Computed values

Q: What does SevenNet-0 (machine-learned potential) give for tetragonal Fe1 O6 Pb2 Ta1 (P4/mmm) (remark: not the ground state; without LO-TO splitting)?
A: The highest zone-center phonon is 650 cm⁻¹.

Task: estimate the DFT (LDA) result for hexagonal Sn1 Ti2 (P63/mmc) (under biaxial strain of +1.2% in the (10-10) plane).
Answer: calculated band gap 0.00 eV

Q: What does DFT-r2SCAN give for rhombohedral Co3 Ni1 Pt1 (R3m) (uniaxial strain ∥ [010]: +0.75%)?
A: The magnetic moment is 1.31 μB per atom.

Task: estimate the DFT-HSE06 result for monoclinic F1 Na2 S2 V1 (C2/m) (+1.12% shear deformation between [010] and [100]) (remark: doubtful: the result may have an error that comes from the set-up or the analysis).
Answer: largest spin moment on one atom 1.819 μB

Task: estimate the rVV10 result for rhombohedral C1 O1 S1 (R3m) (at 0.5 GPa).
Answer: volume 19.2 Å³ per atom

Q: What does DFT-PBEsol give for Mg2Cd2ZnS5 (P1) (P1 order with 60% unlike pairs)?
A: The electron effective mass is 0.19 electron masses.

Q: What does r²SCAN+D3(BJ) give for triclinic CH3N3O2S (P-1) (uniaxial strain ∥ [001]: +2%)?
A: The electron effective mass is 4.84 electron masses.

Task: estimate the DFT-HSE06 result for rhombohedral As1 Li1 Sn1 (R-3m).
Answer: calculated band gap 0.00 eV

Q: What does MACE-MPA-0 (machine-learned potential) give for hexagonal As3 In1 Ti4 (P63/mmc)?
A: The lowest optical phonon at the zone centre (negative if imaginary) is 44.53 cm⁻¹.

Task: estimate the DD-RSH-CAM result for triclinic C10H11NTe (P-1) (at 2 GPa).
Answer: calculated band gap 4.61 eV

Q: What does DFT (LDA) give for PbCdSe2 (I-42d)?
A: The electron effective mass is 0.45 electron masses.

Q: What does DFT-r2SCAN give for hexagonal Ag3 Sr1 (P63/mmc)?
A: The volume is 24.5 Å³ per atom.

Task: estimate the r²SCAN+rVV10 result for monoclinic Cu1 Ni2 S6 (C2/m).
Answer: density of states within about 0.2 eV of the Fermi level 0.548 states/eV per atom

Task: estimate the B1WC result for AuAgS4 (P2/c).
Answer: calculated band gap 1.32 eV

Task: estimate the PBE0 result for monoclinic Hf1 Pt1 S3 Se3 Zr1 (Cm).
Answer: calculated smallest direct gap 2.076 eV and median energy of the optical transitions 4.771 eV

Task: estimate the PET-OMAD-S (machine-learned potential) result for K2ZnS2 (Ibam).
Answer: volume 25.5 Å³ per atom